Simulation summary

HSE06+D3(BJ)-ATM run on Al2TaVO8 (Cm), neutral v_O center (site 5 of 8), 36-atom host supercell finished: theoretical highest occupied to lowest unoccupied eigenvalue gap = 2.252 eV, net spin magnetisation per cell = 2 μ_B, maximum local spin moment = 0.709 μ_B
HSE06@PBE run on CuPt-type In0.5Ga0.5P(11-20) surface, slab thickness = 8.0 Å finished: theoretical min. direct gap = 2.303 eV [experiment: bulk In0.5Ga0.5P (CuPt-ordered, R3m): band gap 1.8 eV (298 K, approximate, spontaneously ordered sample)]
r2SCAN run on Ti3CN2 (I4/mmm), (001) surface, 6.4 Å film finished: density of electronic states g(E) within roughly 0.2 eV on either side of the Fermi level = 0.313 states/eV per atom
PBEsol run on NbP (P-6m2) finished: average Fermi velocity = 3.061 10⁵ m/s
PBEsol run on SiGe2 (P3m1), neutral V_Ge center (site 6 of 8), 36-atom host supercell finished: theoretical highest occupied to lowest unoccupied eigenvalue gap = 0.000 eV
PBEsol run on CdHgZnSe3(11-20) surface (P3m1), slab thickness = 4.2 Å finished: theoretical min. direct gap = 1.698 eV
LDA run on ordered Hf0.5Zr0.5N(110) surface (P4/mmm), slab thickness = 6.8 Å finished: WF = 2.51 eV
PBEsol run on hexagonal tungsten mononitride(11-20) surface (P-6m2), slab thickness = 10.0 Å finished: ⟨dNN⟩ = 2.136 Å, slab thickness between the outermost nuclei = 8.398 Å, separation of the closest pair of atoms = 2.091 Å
SevenNet-0 (machine-learned potential) run on Sn2Si3GeC4 (P3m1) finished: single-crystal elastic constant C44 = 10.40 GPa, maximum zone-centre phonon frequency ω_max of the modelled cell = 745.1 cm-1
PBEsol run on hcp lead(0001) surface (P6_3/mmc), slab thickness = 5.8 Å (remark: doubtful: it includes the strain energy of another functional's geometry) finished: specific surface energy = 0.29 J m⁻² [experiment: Pb (Fm-3m): mean surface energy 0.56 J/m² (generally measured just below the melting point)]
WC run on In5Al2P6As (Imm2) finished: theoretical largest energy gap near the Fermi level = 0.794 eV, theoretical highest occupied to lowest unoccupied eigenvalue gap = 0.794 eV
LDA run on orthorhombic silver sulfate(001) surface, slab thickness = 12.3 Å finished: EA = 5.19 eV
PET-OMat-S (machine-learned potential) run on chalcopyrite lithium gallium telluride (I-42d) finished: volume per atom = 30.8 Å³ per atom
PBEsol run on ordered Cd0.5Zn0.5Te (P-4m2), neutral V_Te center, 32-atom host supercell finished: theoretical largest energy gap near the Fermi level = 1.320 eV, theoretical highest occupied to lowest unoccupied eigenvalue gap = 1.320 eV
WC run on titanium diantimonide(101) surface (I4/mcm), slab thickness = 10.8 Å finished: density of electronic states g(E) within roughly 0.2 eV on either side of the Fermi level = 0.660 states/eV per atom
PBE run on zirconium monosilicide (P6_3/mmc) (remark: doubtful) finished: density of electronic states g(E) within roughly 0.2 eV on either side of the Fermi level = 0.366 states/eV per atom